{"formula": "second transition state in the aqueous cleavage of the Si-N bond of Si(NH2)2-NH in the ring Si(NH2)2NH(SiH2NH)3 (a cluster model of silicon nitride) by F⁻", "case": "3 further explicit waters, etchant at 1 mol/L, associative path; at this point: H transfer", "xc": "B3LYP-D4/C-PCM", "length of the Si–N bond to the leaving group [angstrom]": 1.761, "abs(ν_imag) [cm-1]": 1100}